When a neutral V_W center (next to 8 Al and 2 Pt) in tetragonal intermetallic W2PtCuAl8 (space group P4/mmm, No. 123) (vs. pure elements, 24 atoms/cell) is calculated with GGA-PBEsol, the E_f is 2.28 eV.

We ran GGA-PBE on a neutral V_Si center in trigonal NbSi2 (niobium silicide) (space group P3212, No. 153) (27-site supercell, μ_Nb at the Nb-rich limit) and found that its E_f is 1.73 eV.